According to DFT-r2SCAN, the (10-10) surface of V3Mo2Cr4 [P-3m1] (3.6 Å film) has a N(E) within ~0.2 eV of E_F of 1.037 states/eV per atom.